Simulation summary

ωB97M-V/SMD//B3LYP-D4 gives the splitting of Zn(OH)(H$_{2}$O)$_{2}$-OZn(OH)(H$_{2}$O)$_{2}$ at the Zn-O linkage by aqueous H$_{2}$SO$_{4}$ etchant (cluster model for IGZO, ITO and other In, Ga, Zn or Sn oxides) (3 additional explicit water molecules, 1 M preassociated etchant, incoming ligand binds to the metal first) (remark: this method missed its lab check; the change with temperature is unreliable; the metal has fewer neighbors than in many solids, so may react far more easily than its film; the metal may hold too few waters; ωB97M-V's barriers on metals are below measured ones; forms with a further bridge, which can be much lower, were left out) a Gibbs free energy barrier at 80 °C (largest rise from the reactants or any preceding minimum) of 35.0 kJ/mol and a lg(k/s⁻¹) per bond from Eyring theory at 80 °C and c(preassociated etchant) = 1 mol/L of 7.7.